- Bi4Ir2O11 in P-1: r2SCAN 6s-projected electron count per Bi site in the occupied bands 1.8, mean energy of the filled bismuth 6s states measured from the valence band edge -9.36 eV, 6p-projected electron count per Bi site in the occupied bands 1.3, mean energy of the filled bismuth 6p states measured from the valence band edge -4.81 eV, 5d-projected electron count per Ir site in the occupied bands 6.4, mean energy of the filled iridium 5d states measured from the valence band edge -4.53 eV
- potassium indium tin oxide K2In2SnO6 in C2/m, No. 12: r2SCAN 5s-projected electron count per Sn site in the occupied bands 0.7, mean energy of the filled tin 5s states measured from the valence band edge -5.53 eV, 5p-projected electron count per Sn site in the occupied bands 0.9, mean energy of the filled tin 5p states measured from the valence band edge -2.97 eV, 2p-projected electron count per O site in the occupied bands 5.0, mean energy of the filled oxygen 2p states measured from the valence band edge -1.58 eV
- Ca2LaIr9 in R-3m: r2SCAN C_abs/V of a small sphere in water (400–700 nm) 12 μm²/μm³, C_abs/V of a small sphere in water (700–1350 nm) 3.2 μm²/μm³
- Ba-Ca-Sn compound BaCaSn3 in Cmce, No. 64: r2SCAN (remark: metallic, and in good metals electrons carry most of the heat) B/G 1.58, longitudinal wave speed cL 3.41 km s⁻¹, shear-wave speed cs 2.00 km s⁻¹, Debye sound velocity vD 2.22 km s⁻¹, ΘD 205 K, minimal lattice thermal conductivity (k_min) 0.40 W m-1 K-1
- cobalt nickel platinum nitride CoNi2PtN in P4/mmm, No. 123: HSE06 calculated bandgap 0.00 eV
- Ca2PO4Br in Pbcm, No. 57: HSE06 calculated bandgap 5.91 eV
- Ac2Mn2O3Se2 in I4/mmm: r2SCAN nearest-neighbour bond length d(Mn–O) 2.09 angstrom, nearest-neighbour bond length d(Ac–O) 2.46 angstrom, nearest-neighbour bond length d(Mn–Se) 2.80 angstrom
- rubidium lithium plutonium bromide Rb2LiPuBr6 in P2_1/c, No. 14: r2SCAN+U 4p-projected electron count per Rb site in the occupied bands 6.0, mean energy of the filled rubidium 4p states measured from the valence band edge -9.95 eV, 6d-projected electron count per Pu site in the occupied bands 1.9, 5f-projected electron count per Pu site in the occupied bands 5.3, mean energy of the filled plutonium 5f states measured from the valence band edge -0.55 eV, 4p-projected electron count per Br site in the occupied bands 5.5
- ammonium squarate ((NH4)2C4O4) in P2_1/c, No. 14: HSE06 calculated direct band gap 4.31 eV, calculated Eg (with SOC) 4.19 eV
- LaNi2Sb2 in P4/nmm: r2SCAN nearest-neighbour bond length d(Ni–Sb) 2.54 angstrom, nearest-neighbour bond length d(La–Ni) 3.28 angstrom
- Hf3TaAl8 in R3m: r2SCAN avg. Bader charge (Hf) 0.93 e, avg. Bader charge (Ta) -0.08 e, avg. Bader charge (Al) -0.34 e
- Ti-Ir-Be compound TiIr2Be in Fm-3m, No. 225: r2SCAN Bader volume averaged over Ti sites 7.9 Å3, Bader volume averaged over Ir sites 20.9 Å3, Bader volume averaged over Be sites 2.2 Å3
- mercury bismuth antimonide HgBiSb in P2_1/m, No. 11: r2SCAN+rVV10 stiffness coefficient c46 0.2 GPa
- Mg-In-Ga compound Mg8InGa2 in P-1, No. 2: r2SCAN nearest-neighbour Mg–Mg distance 2.99 angstrom, nearest-neighbour bond length d(Mg–Ga) 3.01 angstrom, nearest-neighbour bond length d(Mg–In) 3.05 angstrom
- Sc-Ag-Al compound Sc4AgAl12 in Im-3m, No. 229: r2SCAN density of states at the Fermi level 0.34 per eV per atom
- C20H12FIO2S in P-1: r2SCAN+rVV10 avg. Bader charge (C) 0.04 e, avg. Bader charge (H) 0.08 e, avg. Bader charge (O) -1.24 e, avg. Bader charge (S) 1.40 e, avg. Bader charge (I) 0.09 e, avg. Bader charge (F) -0.69 e